Simulation summary

Cd4HgSSe4(100) surface [Imm2], d_slab = 4.3 Å | HISS | calculated bandgap energy: 2.80 eV